Simulation summary

At the HSE06 level, orthorhombic FeAuGa2 [Pmma, #51] shows a computed band gap of 0.00 eV. At the LDA level, orthorhombic Ca2PN3 [Cmc2_1, #36] shows a computed band gap of 2.14 eV. At the HSE12s level, rhombohedral ZrS2 (zirconium disulfide) [R-3m, #166] shows a computed band gap of 1.62 eV. Experimentally, ZrS2 (P-3m1) has a band gap of 1.82 eV. According to mBEEF, hexagonal MoAl5 [P6_322, #182] has a computed band gap of 0.00 eV.